DFT results

formula & space group & method & mean atomic volume [A^3/atom] \\
\hline
CsKP2Zn2 & C2/m, #12 & PBEsol & 25.6 \\
Ag3BaIn3Sr2Y3 & Imm2, #44 & PET-OMAD-S (machine-learned potential) & 27.7 \\